Fe8CoNi3 (C2/m) by GGA-PBEsol -> atomic volume 11.1 Å³/atom